Relaxed structures from a DFT study of these cases:
- an O vacancy with added S near the interface of amorphous HfO2 on amorphous In2O3
- an O vacancy near the interface of amorphous HfO2 on amorphous In2O3

They can include metastable forms and reference structures, such as a clean host or a free molecule. Learned potentials proposed many of the starting structures, and made any amorphous part.

A periodic cell (Hf40In52O157S, charge +6), relaxed in r2SCAN:
250
Lattice="11 0 0 0 11 0 0 0 26.2338" pbc="T T T"
Hf 5.749 5.353 0.313
O 9.533 7.156 0.286
Hf 7.699 8.096 0.252
O 5.775 9.379 0.314
O 10.95 4.531 0.412
O 3.988 6.268 0.431
O 1.012 0.83 0.542
In 1.838 5.582 0.501
In 9.77 0.203 0.664
O 7.685 0.876 0.734
O 2.693 3.612 0.964
O 2.706 9.721 1.071
In 4.051 8.176 1.178
In 5.703 0.263 1.425
In 0.717 2.852 1.37
O 3.779 1.244 1.595
O 6.668 6.95 1.553
O 8.655 9.375 1.665
In 10.818 8.303 1.841
O 9.866 1.954 1.938
O 1.685 7.249 1.944
In 7.889 2.842 2.042
O 5.646 4.511 2.111
In 2.11 0.164 2.447
O 6.108 1.936 2.666
In 4.229 3.035 2.669
O 1.003 4.767 2.852
O 0.243 10.149 3.055
O 8.215 4.665 3.159
O 4.361 7.431 3.232
O 1.326 1.939 3.288
In 6.347 6.047 3.416
In 7.581 9.309 3.394
O 5.666 10.209 3.388
In 10.144 5.367 3.525
In 2.415 6.398 3.679
O 10.156 7.48 3.704
In 10.278 1.468 3.992
O 8.25 1.988 4.127
O 3.532 4.517 4.106
O 7.222 7.631 4.449
O 2.753 10.568 4.522
In 6.374 1.003 4.64
In 1.62 3.602 4.57
O 4.376 2.048 4.664
In 4.276 9.006 4.665
O 10.45 3.473 4.865
In 0.831 9.56 4.991
O 2.322 8.028 5.146
O 7.913 10.446 5.104
In 8.162 3.778 5.257
O 6.343 5.151 5.367
O 1.357 5.598 5.493
O 9.242 5.567 5.626
In 9.002 7.584 5.573
O 10.73 0.454 5.752
In 4.787 3.777 5.803
In 3.249 0.945 6.093
O 6.699 2.587 6.237
O 1.865 2.607 6.393
O 5.252 10.98 6.396
O 4.735 8.052 6.524
O 10.461 8.864 6.503
In 10.837 4.807 6.771
In 9.044 10.515 6.792
In 2.632 6.745 6.858
In 6.038 6.441 7.075
O 4.175 5.296 7.179
O 7.672 8.094 7.186
In 0.385 1.641 7.502
O 4.187 2.409 7.545
O 1.953 10.963 7.584
O 9.892 3.133 7.691
In 5.829 9.458 7.758
In 6.055 1.522 7.89
O 1.474 5.088 8.136
O 9.812 5.954 8.339
O 7.531 10.951 8.377
O 10.27 0.077 8.495
In 3.023 3.826 8.524
O 1.855 7.78 8.466
In 0.608 9.403 8.497
O 7.18 5.36 8.603
In 8.285 7.295 9.038
O 5.965 7.919 9.136
O 4.792 10.933 9.242
In 9.113 4.168 9.374
In 2.804 0.439 9.458
O 1.747 2.252 9.45
In 0.57 6.415 9.496
O 10.141 8.307 9.612
O 6.267 2.455 9.739
In 8.906 0.408 10.058
O 4.015 4.754 10.087
In 6.039 4.517 10.151
O 1.585 10.086 10.419
O 9.649 2.292 10.51
O 10.704 4.859 10.644
In 5.764 0.759 10.888
In 0.568 2.992 11.081
O 7.902 4.428 11.211
O 7.986 7.57 11.169
In 5.797 8.068 11.163
O 0.963 7.092 11.475
O 5.804 6.072 11.724
In 9.963 8.248 11.711
O 7.571 1.047 11.755
O 9.473 10.302 11.794
O 3.854 0.961 11.949
In 2.053 8.774 11.92
O 6.165 9.899 11.925
O 2.017 4.397 12.007
In 3.792 5.538 12.051
In 8.508 2.793 12.399
O 3.856 7.899 12.47
In 7.801 6.007 12.642
O 1.046 1.716 12.769
In 0.299 5.506 12.831
O 4.649 3.675 12.948
O 10.275 3.715 13.056
In 10.881 0.004 13.247
S 4.021 0.101 13.242
In 7.734 10.467 13.208
In 2.81 2.849 13.263
O 9.645 6.849 13.291
O 0.353 8.993 13.301
O 2.692 10.353 13.374
O 9.341 1.407 13.954
O 7.129 3.024 14.006
O 4.014 5.891 14.216
O 3.852 1.197 14.351
O 1.486 3.898 14.521
O 7.03 5.544 14.484
Hf 4.255 7.982 14.619
O 8.896 9.322 14.611
Hf 0.007 2.607 14.72
Hf 5.509 4.158 14.714
O 0.897 6.419 14.692
O 6.115 7.94 14.785
O 6.985 0.268 15.058
Hf 10.583 7.981 15.126
O 0.552 0.549 15.212
Hf 7.989 2.181 15.633
Hf 2.472 5.423 15.564
O 4.216 9.846 15.625
O 9.547 3.612 15.667
O 3.601 3.693 15.85
O 1.451 8.722 15.767
In 2.27 10.643 15.786
Hf 5.175 0.63 16.219
O 5.939 2.57 16.191
O 9.178 6.525 16.166
Hf 7.104 6.771 16.189
O 3.448 7.185 16.338
Hf 8.247 10.054 16.466
O 9.219 0.845 16.618
O 5.664 5.313 16.558
O 0.773 2.453 16.732
O 10.027 9.12 16.897
O 3.424 0.973 17.22
O 7.169 8.511 17.227
Hf 9.3 4.78 17.307
O 1.819 5 17.378
O 6.439 0.011 17.523
O 7.972 3.228 17.506
Hf 0.051 0.784 17.56
Hf 2.562 3.065 17.622
Hf 2.256 8.181 17.63
O 1.438 10.236 17.904
Hf 6.182 3.994 17.955
O 0.546 7.27 18.041
O 7.565 5.666 18.136
O 4.422 3.132 18.521
O 10.579 4.431 18.741
O 8.565 10.15 18.761
O 1.527 1.607 18.982
Hf 10.106 8.589 18.956
O 10.035 1.551 19.091
O 3.295 9.102 19.128
Hf 6.565 9.677 19.06
O 2.958 6.59 19.235
Hf 1.139 5.722 19.381
O 5.824 7.886 19.394
Hf 2.926 0.111 19.468
O 2.171 3.882 19.601
O 8.873 7.333 19.741
O 5.011 10.805 19.819
O 6.051 4.464 19.986
Hf 0.217 2.896 20.175
Hf 7.088 6.388 20.184
O 10.56 9.971 20.323
Hf 8.918 0.527 20.471
Hf 4.126 3.549 20.515
O 0.359 7.453 20.526
Hf 4.007 7.66 20.486
O 7.228 1.762 20.616
O 3.634 1.622 20.84
O 7.21 10.189 20.996
O 0.264 4.859 21.143
O 8.438 5.102 21.17
O 1.972 10.657 21.197
O 9.585 2.432 21.375
O 5.415 6.606 21.427
Hf 5.66 0.729 21.563
Hf 7.479 3.463 21.836
Hf 0.836 9.051 21.785
O 3.215 4.691 21.88
Hf 9.848 6.495 21.876
O 1.106 2.42 21.957
O 7.787 7.5 21.992
O 2.731 8.03 21.975
O 5.395 2.804 22.11
O 9.284 0.087 22.403
O 9.98 8.478 22.632
O 4.258 10.849 22.709
Hf 2.502 1.034 22.813
Hf 8.027 9.507 22.899
Hf 1.337 4.395 22.981
O 6.443 4.787 23.109
O 0.705 6.444 23.064
Hf 10.224 1.738 23.322
Hf 6.398 6.803 23.354
O 6.771 0.311 23.488
O 8.212 2.804 23.545
Hf 4.431 4.379 23.58
O 6.12 8.833 23.571
O 0.816 0.54 23.796
O 2.998 2.801 23.754
O 1.137 8.996 23.834
O 9.303 6.203 23.887
O 4.489 6.429 23.852
O 10.79 3.61 23.982
Hf 2.575 7.268 23.985
O 2.496 5.175 24.461
Hf 5 10.258 24.543
Hf 10.443 7.844 24.713
O 3.143 0.427 24.825
O 8.551 8.963 24.786
O 9.334 1.122 25.047
O 3.483 8.863 24.96
Hf 7.388 1.754 25.108
In 9.399 4.659 25.301
O 6.894 6.558 25.322
O 5.032 3.8 25.428
Hf 1.72 10.156 25.52
O 5.475 1.043 25.593
O 1.226 7.234 25.564
In 3.575 2.22 25.858
O 7.752 3.647 26.209
O 10.857 9.478 26.221

A periodic cell (Hf40In52O157S, charge +6), relaxed in HSE06:
250
Lattice="11 0 0 0 11 0 0 0 26.2338" pbc="T T T"
Hf 5.706 5.371 0.322
O 9.526 7.168 0.311
Hf 7.706 8.094 0.266
O 5.75 9.392 0.317
O 10.967 4.467 0.356
O 3.953 6.283 0.42
In 1.816 5.544 0.47
O 0.989 0.817 0.563
In 9.762 0.191 0.671
O 7.678 0.85 0.73
O 2.676 3.585 0.977
In 4.067 8.187 1.15
O 2.68 9.687 1.083
In 5.696 0.27 1.43
In 0.688 2.835 1.415
O 6.63 6.962 1.54
O 3.761 1.229 1.607
O 8.635 9.375 1.685
In 10.816 8.27 1.849
O 1.623 7.145 1.946
O 9.838 1.913 1.979
In 7.885 2.85 2.039
O 5.602 4.548 2.128
In 2.087 0.148 2.444
O 6.094 1.956 2.633
In 4.216 3.04 2.657
O 0.915 4.664 2.848
O 0.308 10.043 3.052
O 8.2 4.699 3.156
O 4.348 7.444 3.196
O 1.257 1.881 3.324
In 6.342 6.105 3.406
In 7.599 9.363 3.432
O 5.679 10.231 3.401
In 10.135 5.362 3.581
In 2.411 6.365 3.654
O 10.145 7.445 3.705
In 10.194 1.485 4.056
O 8.191 2.07 4.12
O 3.441 4.504 4.097
O 7.275 7.659 4.451
In 6.364 1.048 4.64
O 4.36 2.074 4.642
In 1.554 3.565 4.57
In 4.289 8.988 4.632
O 2.781 10.541 4.554
O 10.383 3.465 4.934
In 0.883 9.546 4.987
O 2.374 7.959 5.14
O 7.976 10.556 5.069
In 8.052 3.863 5.215
O 6.231 5.226 5.339
O 1.188 5.575 5.44
In 9.047 7.6 5.572
O 9.169 5.58 5.689
O 10.698 0.416 5.75
In 4.72 3.809 5.777
In 3.275 0.958 6.095
O 6.651 2.688 6.22
O 5.304 0.114 6.424
O 1.84 2.558 6.365
O 4.938 8.213 6.469
O 10.598 8.816 6.474
In 10.737 4.734 6.793
In 2.4 6.658 6.819
In 9.038 10.405 6.826
O 4.03 5.354 7.105
In 5.845 6.465 7.072
O 7.954 8.469 7.232
In 0.381 1.571 7.465
O 4.179 2.509 7.517
O 1.975 10.974 7.598
In 5.948 9.581 7.737
O 9.937 3.064 7.796
In 6.059 1.634 7.886
O 1.402 5.057 8.116
O 7.547 0.103 8.41
O 9.748 5.874 8.425
O 10.283 0.022 8.498
O 7.038 5.527 8.501
O 1.841 7.735 8.46
In 0.64 9.384 8.503
In 2.998 3.852 8.552
In 8.273 7.322 8.991
O 6.054 8.045 9.104
O 4.814 0.009 9.233
In 2.826 0.433 9.469
O 1.823 2.258 9.505
In 9.245 4.096 9.485
In 0.55 6.411 9.511
O 10.186 8.254 9.611
O 6.252 2.532 9.74
In 8.94 0.435 10.056
In 6.065 4.586 10.089
O 4.03 4.823 10.051
O 1.643 10.047 10.4
O 9.743 2.261 10.6
O 10.826 4.816 10.68
In 5.795 0.802 10.868
In 0.675 2.961 11.141
O 8.01 7.574 11.143
In 5.841 8.107 11.131
O 7.937 4.441 11.169
O 0.977 7.09 11.484
O 7.594 1.083 11.738
O 5.828 6.104 11.676
In 9.976 8.26 11.698
O 9.495 10.314 11.787
O 3.889 0.951 11.932
In 2.068 8.761 11.927
O 6.21 9.928 11.903
In 3.838 5.523 12.042
O 2.074 4.39 12.081
In 8.532 2.809 12.418
O 3.887 7.925 12.463
In 7.819 6.029 12.611
O 1.086 1.731 12.844
In 0.327 5.506 12.84
O 4.676 3.681 12.95
O 10.278 3.733 13.083
S 4.024 0.094 13.206
In 7.757 10.498 13.193
In 10.895 0.013 13.256
O 9.661 6.854 13.263
O 0.36 9.009 13.291
O 2.686 10.382 13.343
In 2.848 2.892 13.402
O 9.355 1.401 13.955
O 7.162 3.036 14.014
O 4.022 5.903 14.204
O 3.893 1.181 14.317
O 7.035 5.569 14.442
O 1.451 3.931 14.563
Hf 4.282 7.982 14.604
O 8.9 9.329 14.6
Hf 0.004 2.608 14.73
Hf 5.544 4.166 14.701
O 0.912 6.441 14.683
O 6.134 7.952 14.806
O 6.998 0.272 15.047
Hf 10.584 7.987 15.113
O 0.554 0.541 15.231
Hf 7.993 2.168 15.645
Hf 2.482 5.444 15.56
O 4.207 9.848 15.592
O 9.538 3.595 15.684
O 3.6 3.685 15.789
O 1.432 8.727 15.78
In 2.272 10.629 15.771
Hf 5.173 0.622 16.191
O 5.946 2.564 16.183
O 9.181 6.503 16.162
Hf 7.118 6.766 16.18
O 3.443 7.206 16.322
O 5.685 5.301 16.535
Hf 8.245 10.041 16.458
O 9.22 0.829 16.624
O 0.771 2.451 16.733
O 10.016 9.102 16.899
O 3.421 0.978 17.175
O 7.188 8.491 17.237
Hf 9.296 4.767 17.314
O 1.856 5 17.376
O 7.967 3.216 17.514
O 6.426 10.973 17.497
Hf 0.061 0.774 17.553
Hf 2.562 3.056 17.609
Hf 2.251 8.182 17.633
Hf 6.182 3.989 17.949
O 1.454 10.235 17.9
O 7.561 5.652 18.133
O 0.547 7.266 18.055
O 4.418 3.135 18.506
O 10.591 4.422 18.732
O 8.558 10.142 18.764
O 1.543 1.601 18.965
Hf 10.088 8.569 18.959
O 10.055 1.526 19.096
O 3.297 9.096 19.127
Hf 6.564 9.664 19.053
O 2.949 6.597 19.242
Hf 1.14 5.713 19.38
O 5.821 7.877 19.402
Hf 2.922 0.099 19.476
O 2.172 3.872 19.591
O 8.854 7.323 19.75
O 5.013 10.792 19.818
O 6.04 4.458 19.976
Hf 0.224 2.881 20.172
Hf 7.081 6.378 20.197
O 10.555 9.946 20.322
Hf 8.921 0.512 20.472
Hf 4.123 3.535 20.507
O 0.336 7.435 20.533
Hf 4.003 7.66 20.49
O 7.232 1.75 20.631
O 3.64 1.607 20.833
O 7.207 10.18 20.996
O 0.264 4.839 21.134
O 8.428 5.087 21.179
O 1.968 10.643 21.198
O 9.598 2.399 21.373
O 5.408 6.605 21.43
Hf 5.663 0.714 21.56
Hf 7.468 3.451 21.849
Hf 0.824 9.033 21.79
O 1.12 2.407 21.947
O 3.216 4.666 21.878
Hf 9.844 6.477 21.891
O 7.782 7.475 22.013
O 2.718 8.025 21.973
O 5.393 2.794 22.1
O 9.28 0.06 22.401
O 9.974 8.453 22.644
O 4.257 10.856 22.716
Hf 2.503 1.027 22.814
Hf 8.014 9.49 22.903
Hf 1.336 4.377 22.968
O 0.714 6.425 23.044
O 6.429 4.778 23.112
Hf 10.219 1.707 23.321
Hf 6.375 6.796 23.366
O 6.765 0.29 23.496
O 8.207 2.781 23.548
Hf 4.42 4.363 23.585
O 6.107 8.826 23.568
O 0.819 0.524 23.788
O 2.999 2.785 23.762
O 1.121 8.977 23.843
O 10.782 3.584 23.946
O 9.326 6.176 23.912
O 4.472 6.412 23.853
Hf 2.557 7.255 23.986
O 2.487 5.158 24.449
Hf 4.989 10.254 24.547
Hf 10.432 7.834 24.728
O 3.134 0.421 24.839
O 8.535 8.939 24.788
O 9.335 1.101 25.05
O 3.467 8.862 24.955
Hf 7.39 1.729 25.118
In 9.409 4.599 25.275
O 6.872 6.558 25.332
O 5.013 3.804 25.443
Hf 1.709 10.148 25.529
O 5.466 1.042 25.596
O 1.21 7.204 25.557
In 3.568 2.21 25.868
O 7.779 3.607 26.211
O 10.849 9.466 26.229

A periodic cell (Hf40In52O157S, charge +5, net moment 1 μB), relaxed in HSE06:
250
Lattice="11 0 0 0 11 0 0 0 26.2338" pbc="T T T"
O 10.84 9.447 0.02
Hf 7.672 8.096 0.235
Hf 5.463 5.494 0.268
O 5.768 9.479 0.29
O 9.47 7.171 0.378
O 1.012 0.759 0.547
O 10.875 4.478 0.474
In 1.739 5.558 0.58
O 3.755 6.424 0.559
In 9.737 0.16 0.655
O 7.672 0.825 0.744
O 2.63 3.603 0.954
In 0.684 2.738 1.216
O 2.654 9.592 1.179
In 4.265 8.29 1.339
In 5.688 0.352 1.403
O 3.749 1.263 1.593
O 6.347 7.186 1.568
O 8.586 9.373 1.684
O 9.84 1.918 1.894
In 10.607 8.404 1.914
In 7.901 2.885 2.013
O 5.535 4.626 2.051
O 1.472 7.329 2.089
In 2.081 0.17 2.446
O 6.094 2.038 2.627
In 4.189 3.083 2.647
O 1.062 5.173 2.798
O 8.163 4.755 3.099
O 0.183 10.201 3.064
O 1.309 2.063 3.186
O 5.576 10.261 3.29
In 6.321 6.075 3.383
O 4.265 7.576 3.385
In 7.444 9.343 3.365
In 10.097 5.431 3.491
O 10.047 7.499 3.734
In 2.446 6.539 3.825
In 10.268 1.581 3.94
O 8.242 2.121 4.104
O 3.491 4.57 4.09
O 7.18 7.652 4.397
In 1.605 3.694 4.526
O 2.645 10.65 4.489
In 6.312 1.067 4.582
O 4.329 2.104 4.622
O 10.484 3.623 4.67
In 4.22 9.168 4.83
In 0.764 9.666 5.02
O 7.844 10.562 4.967
In 8.072 3.861 5.236
O 6.285 5.178 5.34
O 2.243 8.146 5.256
O 1.365 5.651 5.53
In 8.911 7.601 5.579
O 10.683 0.566 5.677
O 9.196 5.578 5.665
In 4.725 3.817 5.793
In 3.18 0.992 6.07
O 6.635 2.583 6.177
O 5.063 10.824 6.193
O 1.791 2.625 6.313
O 10.317 8.964 6.438
O 4.623 8.041 6.63
In 8.982 10.662 6.654
In 10.822 4.912 6.788
In 2.636 6.818 6.934
In 5.985 6.448 7.122
O 7.561 7.975 7.146
O 4.15 5.314 7.194
In 0.359 1.686 7.514
O 4.159 2.438 7.469
O 1.877 10.976 7.54
O 9.882 3.232 7.641
In 5.742 9.486 7.826
In 6.019 1.546 7.852
O 1.524 5.072 8.098
O 7.412 10.921 8.076
O 10.158 0.18 8.377
O 9.833 6.086 8.442
O 1.593 7.772 8.434
In 0.414 9.44 8.49
In 3.004 3.769 8.573
O 7.199 5.325 8.591
O 4.75 0.077 9.091
In 8.198 7.339 9.054
O 5.948 7.891 9.155
In 9.033 4.147 9.341
O 1.636 2.208 9.401
In 2.735 0.394 9.451
In 0.624 6.233 9.525
O 6.431 2.493 9.641
O 9.657 8.879 9.641
In 8.753 10.903 9.998
O 4.06 4.557 10.118
In 6.083 4.532 10.176
O 1.463 10.049 10.33
O 10.741 4.572 10.495
O 9.401 1.905 10.607
In 5.745 0.943 10.838
O 6.848 10.151 10.882
In 0.351 2.687 11.097
O 7.952 4.379 11.223
O 8 7.376 11.176
In 5.848 8.128 11.208
O 0.643 7.151 11.356
O 3.654 1.025 11.542
O 5.828 6.01 11.713
In 9.808 8.262 11.744
In 1.989 8.755 11.838
O 2.021 4.439 11.95
O 3.729 7.743 11.873
In 3.796 5.573 12.013
O 9.216 10.272 12.088
In 8.418 2.695 12.391
O 6.828 1.348 12.512
In 0.269 5.422 12.701
O 0.99 1.569 12.781
In 7.73 5.913 12.762
S 3.816 10.951 12.773
O 10.32 3.627 12.981
In 2.813 2.791 13.075
O 4.627 3.712 13.073
In 7.337 10.4 13.111
O 6.066 8.748 13.228
O 0.41 8.996 13.25
O 9.619 6.776 13.312
In 10.63 10.916 13.455
O 3.636 0.968 14.002
O 9.325 1.52 14
O 7.377 3.726 14.121
O 4.09 6.035 14.204
O 1.665 3.801 14.534
O 0.973 6.364 14.47
O 6.663 6.279 14.557
Hf 0.12 2.593 14.711
Hf 4.977 7.911 14.728
Hf 5.492 4.373 14.757
O 9.097 9.241 14.87
Hf 10.628 7.826 15.017
O 7.102 0.279 15.063
O 0.578 0.505 15.228
O 4.206 9.808 15.208
Hf 8.025 2.25 15.527
Hf 2.519 5.557 15.531
In 2.32 10.549 15.649
O 9.673 3.613 15.666
O 1.282 8.667 15.845
Hf 5.189 0.571 15.951
O 5.968 2.542 16.026
O 3.741 3.949 15.961
O 6.304 8.393 16.052
O 9.366 6.436 16.224
O 3.454 7.281 16.351
Hf 7.351 6.805 16.533
O 9.189 0.93 16.608
Hf 8.282 10.108 16.555
O 0.795 2.415 16.737
O 5.859 5.329 16.676
O 3.453 1.143 16.767
Hf 9.422 4.643 17.338
O 1.731 5.048 17.306
O 10.238 9.727 17.277
O 6.219 10.714 17.382
Hf 0.077 0.642 17.532
Hf 2.593 3.064 17.487
O 7.997 3.189 17.454
Hf 2.246 8.181 17.661
O 8.058 8.352 17.78
O 1.816 10.273 17.794
Hf 6.211 3.908 17.972
O 0.49 7.333 18.157
O 7.724 5.571 18.268
O 4.449 3.021 18.515
O 10.623 4.32 18.819
Hf 9.921 8.551 18.931
O 8.348 10.445 18.868
O 1.619 1.518 18.954
O 10.145 1.448 19.13
Hf 6.506 9.691 19.113
O 2.969 6.495 19.277
O 3.281 9.008 19.288
Hf 1.13 5.698 19.396
O 5.865 7.823 19.421
O 2.192 3.84 19.545
Hf 2.915 0.033 19.556
O 4.994 10.853 19.824
O 6.027 4.438 19.978
O 9.015 7.127 19.998
Hf 0.306 2.806 20.16
Hf 7.128 6.339 20.242
O 10.482 9.844 20.33
Hf 8.918 0.546 20.495
Hf 4.097 3.492 20.481
Hf 4.003 7.543 20.548
O 7.22 1.743 20.675
O 0.455 7.344 20.656
O 3.609 1.587 20.915
O 7.109 10.15 21.089
O 0.302 4.793 21.175
O 1.93 10.601 21.248
O 8.398 5.043 21.3
O 9.633 2.386 21.382
O 5.451 6.546 21.523
Hf 5.645 0.705 21.6
Hf 0.813 8.963 21.809
Hf 7.458 3.413 21.902
O 3.219 4.642 21.892
Hf 9.867 6.438 21.884
O 1.123 2.362 22.002
O 5.384 2.788 22.13
O 7.773 7.493 22.058
O 2.764 7.935 22.067
O 9.277 0.031 22.429
O 9.983 8.415 22.689
O 4.249 10.805 22.734
Hf 2.502 0.981 22.853
Hf 8.007 9.466 22.91
Hf 1.334 4.353 22.999
O 6.45 4.712 23.218
O 0.659 6.362 23.174
Hf 10.247 1.666 23.314
Hf 6.45 6.735 23.418
O 6.753 0.262 23.528
O 8.257 2.74 23.566
Hf 4.428 4.329 23.578
O 6.131 8.763 23.679
O 0.824 0.46 23.82
O 3.015 2.745 23.793
O 1.128 8.9 23.887
O 10.823 3.526 24.036
O 9.242 6.163 23.961
O 4.55 6.354 24.043
Hf 2.583 7.212 24.068
O 2.504 5.13 24.465
Hf 4.999 10.233 24.568
Hf 10.425 7.774 24.748
O 8.544 8.927 24.821
O 3.133 0.375 24.888
O 9.355 1.047 25.049
O 3.473 8.846 24.984
Hf 7.418 1.69 25.118
In 9.385 4.55 25.26
O 6.883 6.5 25.429
O 4.948 3.84 25.492
O 5.462 1.086 25.579
O 1.195 7.179 25.64
Hf 1.734 10.059 25.553
In 3.57 2.207 25.857
O 7.833 3.503 26.189

A periodic cell (Hf40In52O158), relaxed in r2SCAN:
250
Lattice="11 0 0 0 11 0 0 0 26.2338" pbc="T T T"
O 9.535 7.155 0.236
Hf 7.724 8.145 0.221
O 5.848 9.479 0.227
Hf 5.587 5.519 0.293
O 10.99 4.554 0.363
O 1.056 0.851 0.545
O 3.879 6.462 0.472
In 1.799 5.676 0.586
In 9.837 0.242 0.658
O 7.747 0.858 0.717
O 2.72 3.674 0.961
O 2.783 9.711 1.086
In 5.754 0.351 1.388
In 0.748 2.904 1.393
In 4.298 8.306 1.361
O 3.805 1.287 1.579
O 6.473 7.179 1.571
O 8.675 9.34 1.66
O 9.882 1.994 1.937
In 10.751 8.341 1.877
In 7.935 2.938 2.044
O 1.546 7.269 2.029
O 5.624 4.613 2.054
In 2.129 0.172 2.449
O 6.145 2.024 2.631
In 4.246 3.088 2.663
O 1.015 4.759 2.828
O 8.292 4.858 2.832
O 0.204 10.199 3.02
O 5.646 10.221 3.249
O 1.338 1.955 3.272
O 4.289 7.539 3.343
In 6.521 5.976 3.41
In 7.532 9.291 3.373
In 10.154 5.357 3.551
In 2.411 6.482 3.733
O 10.114 7.49 3.736
In 10.259 1.501 3.993
O 3.559 4.541 4.101
O 8.24 2.169 4.162
O 7.191 7.623 4.454
O 2.671 10.609 4.494
In 6.362 1.019 4.614
O 4.365 2.031 4.642
In 1.664 3.614 4.565
O 10.506 3.494 4.839
In 4.246 9.102 4.799
In 0.762 9.589 4.989
O 7.926 10.535 4.989
O 2.262 8.097 5.218
O 6.436 5.032 5.385
O 1.385 5.619 5.475
O 9.236 5.528 5.59
In 8.974 7.553 5.6
O 10.678 0.468 5.743
In 8.257 3.637 5.672
In 4.811 3.727 5.817
In 3.191 0.924 6.119
O 5.094 10.735 6.205
O 6.652 2.416 6.327
O 1.813 2.616 6.4
O 10.399 8.877 6.505
O 4.647 7.928 6.576
In 10.874 4.827 6.757
In 8.964 10.499 6.781
In 2.662 6.769 6.9
In 6.012 6.36 7.117
O 4.154 5.213 7.17
O 7.612 8.006 7.171
In 0.315 1.624 7.533
O 4.153 2.34 7.535
O 9.691 3.144 7.509
O 1.907 10.985 7.638
In 5.695 9.382 7.828
In 5.962 1.403 8.011
O 1.476 5.109 8.114
O 9.794 5.918 8.296
O 7.432 10.819 8.309
O 10.144 0.088 8.51
In 2.957 3.756 8.518
O 1.808 7.787 8.486
In 0.553 9.434 8.513
O 7.194 5.212 8.59
In 8.249 7.239 9.029
O 5.907 7.726 9.089
O 4.755 10.872 9.176
O 1.521 2.274 9.332
In 9.077 4.106 9.359
In 0.521 6.404 9.483
In 2.74 0.499 9.596
O 10.094 8.27 9.585
O 6.337 2.315 9.813
O 4.021 4.63 10.049
In 8.662 0.368 10.077
In 6.043 4.371 10.158
O 1.472 10.059 10.409
O 9.556 2.211 10.521
O 10.691 4.783 10.577
In 5.486 0.707 11.09
In 0.507 2.901 11.111
O 7.961 7.463 11.137
In 5.675 7.896 11.12
O 7.921 4.354 11.223
O 3.551 1.26 11.4
O 0.871 7.061 11.467
O 6.263 9.764 11.646
O 5.819 5.896 11.715
In 9.906 8.236 11.684
In 2.063 8.721 11.825
O 9.271 10.254 11.798
O 7.356 1.029 11.921
O 1.997 4.216 11.968
In 3.762 5.361 12.038
O 3.771 7.553 12.16
In 8.443 2.726 12.425
In 7.8 5.934 12.621
O 0.921 1.574 12.819
In 0.334 5.459 12.794
O 4.639 3.597 13.034
O 10.259 3.703 13.039
In 2.945 2.413 13.082
O 0.303 9.022 13.237
In 7.488 10.328 13.217
O 9.629 6.826 13.281
In 10.591 10.961 13.3
O 4.422 9.811 13.411
O 2.966 9.606 13.551
O 9.281 1.474 14.011
O 7.15 3.112 14.087
O 4.035 5.898 14.199
O 1.613 3.834 14.444
O 6.977 5.611 14.472
Hf 4.233 8.026 14.502
O 8.872 9.362 14.593
O 3.645 1.224 14.718
Hf 0.081 2.637 14.67
O 0.871 6.408 14.669
Hf 5.471 4.165 14.757
O 6.115 8.06 14.838
O 6.941 0.269 15.078
Hf 10.542 7.971 15.067
In 2.26 10.719 15.186
O 0.414 0.555 15.253
Hf 2.471 5.407 15.529
Hf 7.976 2.168 15.658
O 9.615 3.592 15.702
O 1.271 8.871 15.676
O 3.666 3.8 15.981
O 9.183 6.51 16.145
Hf 4.991 0.63 16.174
Hf 7.102 6.809 16.153
O 3.35 7.191 16.228
O 3.912 9.741 16.16
O 5.947 2.584 16.265
Hf 8.206 10.07 16.47
O 5.711 5.38 16.598
O 9.196 0.82 16.664
O 0.896 2.484 16.689
O 9.961 9.038 16.902
Hf 9.345 4.791 17.296
O 7.195 8.493 17.282
O 1.834 5.046 17.396
Hf 2.376 8.53 17.352
Hf 0.115 0.847 17.49
O 8.023 3.254 17.527
O 6.411 10.972 17.489
O 3.64 1.119 17.6
Hf 2.636 3.095 17.657
O 1.458 10.372 17.887
Hf 6.242 4.048 17.968
O 0.813 7.44 18.076
O 7.624 5.696 18.17
O 4.458 3.383 18.567
O 10.627 4.501 18.749
O 8.586 10.153 18.783
Hf 10.225 8.615 18.927
O 1.503 1.646 19.011
Hf 6.581 9.705 19.024
O 10.048 1.606 19.054
O 3.211 9.047 19.186
Hf 1.29 5.805 19.329
Hf 2.957 0.147 19.394
O 5.868 7.894 19.425
O 2.173 3.879 19.627
O 3.222 6.274 19.569
O 9.031 7.309 19.762
O 5.002 10.74 19.87
O 6.17 4.498 20.047
Hf 0.244 2.96 20.135
Hf 7.164 6.431 20.173
O 10.612 10.009 20.307
Hf 8.959 0.557 20.417
Hf 4.146 3.664 20.526
O 0.474 7.509 20.544
Hf 4.073 7.679 20.531
O 7.25 1.795 20.578
O 3.696 1.696 20.781
O 7.233 10.24 20.988
O 0.331 4.947 21.139
O 8.489 5.156 21.213
O 2.01 10.727 21.23
O 9.606 2.493 21.341
Hf 5.672 0.772 21.517
O 5.512 6.635 21.5
Hf 7.511 3.496 21.794
Hf 9.921 6.559 21.818
Hf 0.915 9.112 21.78
O 1.122 2.485 21.969
O 3.234 4.724 21.956
O 7.849 7.584 21.953
O 2.799 8.049 22.047
O 5.424 2.855 22.11
O 9.32 0.139 22.363
O 10.041 8.546 22.622
O 4.294 10.933 22.71
Hf 2.519 1.084 22.807
Hf 8.054 9.563 22.862
Hf 1.35 4.462 22.987
O 0.681 6.489 23.132
O 6.512 4.786 23.155
Hf 10.255 1.794 23.281
Hf 6.54 6.801 23.362
O 6.809 0.308 23.478
O 8.23 2.763 23.485
Hf 4.484 4.409 23.594
O 6.162 8.831 23.571
O 0.844 0.59 23.78
O 3.044 2.831 23.787
O 9.243 6.28 23.846
O 1.188 9.034 23.84
O 10.773 3.678 23.957
O 4.612 6.436 23.969
Hf 2.655 7.305 24.033
O 2.53 5.228 24.464
Hf 5.056 10.304 24.52
Hf 10.483 7.883 24.679
O 3.168 0.448 24.841
O 8.569 8.995 24.767
O 3.545 8.921 24.917
O 9.404 1.13 25.019
Hf 7.468 1.772 25.099
In 9.406 4.761 25.305
O 6.946 6.546 25.383
O 5.017 3.891 25.478
Hf 1.791 10.139 25.549
O 5.518 1.129 25.558
O 1.264 7.308 25.576
In 3.586 2.258 25.86
O 7.865 3.58 26.147
O 10.884 9.502 26.208
